Computed values

According to PBEsol, the (010) Cd₂S₂SeZn surface (space group No. 44) (film thickness 12.1 Å) has an IP of 5.7 eV.
According to PBEsol, neutral V_O in bismuth oxyselenide (space group No. 139) (25 atoms/cell) has an average displacement of first-nearest-neighbor atoms away from the defect site of -0.037 Å and a maximum change in position of a host atom of 0.042 Å.
According to PBEsol, neutral V_P (next to 1 Ga and 3 In) in GaInP₂ (space group No. 156) (36 atoms/cell) (remark: doubtful) has a total spin moment m_s of the cell of 0.394 Bohr magnetons and a largest single-site spin moment (m_max) of 0.034 Bohr magnetons.
According to PBE, the (110) CsCl-type HgLa surface (space group No. 221) (film thickness 5.5 Å) has a specific surface energy of 0.7 J/m^2.